MgZnAl2GeTe3 (space group Pmc21) by hybrid DFT (HSE06) => atomic volume 28.9 Å³ per atom
Sc2ZrTlP2S2 (space group R-3m) by DFT (r2SCAN) => atomic volume 20.8 Å³ per atom
Tc5Si3 (space group I4/mcm) by DFT (r2SCAN) => atomic volume 13.3 Å³ per atom
Lu2SeS2 (space group Fddd) by r2SCAN+rVV10 => atomic volume 24.6 Å³ per atom